DFT results

CsYIn$_2$Br$_6$ in R3
functional: GGA-PBEsol
compression modulus: 13 GPa